1. amorphous indium gallium zinc oxide with an atomic ratio of In:Ga:Zn = 2:1:2, O atom (bonded to 2 In, 1 Ga and 1 Zn; to 1 In, 1 Ga and 1 Zn without the defect; 2.45 Å from the defect) at an O vacancy holding one H (charge -1; as H on metal; the missing O was bonded to 2 In and 1 Ga; nearest metals Ga at 1.6 Å, In at 1.6 Å, In at 2.8 Å, Ga at 3.2 Å and Zn at 3.5 Å): r²SCAN (remark: such values missed their lab check; a learned potential made the glass; it may ionize in a larger cell; metals trap two of the electrons, and in HSE06 such forms are almost never as stable as charge +1) ¹⁷O NMR quadrupolar coupling parameter C_Q 1.09 MHz, EFG tensor asymmetry 0.33
2. amorphous indium gallium zinc oxide with an atomic ratio of In:Ga:Zn = 1:3:6, O atom (bonded to 2 Ga and 1 Zn at 1.84 to 2.04 Å), pristine structure from quench run 6: HSE06 on r²SCAN geometries (remark: such values missed their lab check; a learned potential made the glass) ¹⁷O NMR quadrupolar coupling parameter C_Q 4.87 MHz
3. amorphous In-Ga-O with In:Ga = 3:1, O atom (bonded to 2 In and 1 Ga; 3.66 Å from the defect) at interstitial H (charge -1; as a hydroxyl; nearest metals Ga at 2.3 Å, In at 2.7 Å, In at 2.8 Å, In at 2.9 Å and In at 3.1 Å): LAK on r²SCAN geometries (remark: such values missed their lab check; a learned potential made the glass; metals trap two of the electrons, and in HSE06 such forms are almost never as stable as charge +1; includes a lasting rearrangement of the glass) ¹⁷O NMR quadrupolar coupling parameter C_Q 4.99 MHz
4. amorphous form of InGaZnO4, O atom (bonded to 2 In and 2 Zn; 3.74 Å from the defect) at an O vacancy with one H 2.2 Å away (charge -1; as H on metal; the missing O was bonded to 1 Ga and 2 Zn; the metals nearest to the vacant site are Zn at 1.6 Å, Ga at 1.7 Å, Zn at 1.7 Å, Zn at 2.7 Å and Zn at 3.3 Å): LAK on r²SCAN geometries (remark: such values missed their lab check; a learned potential made the glass; it may ionize in a larger cell; metals trap two of the electrons, and in HSE06 such forms are almost never as stable as charge +1) ¹⁷O NMR quadrupolar coupling parameter C_Q -3.05 MHz